Compound  Space group  Functional  Formation energy from the elements [eV per atom]
MgPtSn2  Cmcm  DFT-r2SCAN  -0.4
NiO6SeZn2  R3  r²SCAN+U  -1.2